Simulation summary

1. Ir₁ on the siloxane-bridged α-quartz SiO₂(0001) surface: r²SCAN+rVV10 nearest-neighbor O distance at the saddle point of the minimum-barrier hop 1.99 angstrom, adatom height at the transition state of the easiest hop, relative to the clean surface's outermost atom 1.34 angstrom, Bader charge in the transition state (TS) of the easiest hop -0.01 e, adatom spin moment magnitude (Hirshfeld) at the lowest-barrier hopping saddle point 0.96 Bohr magnetons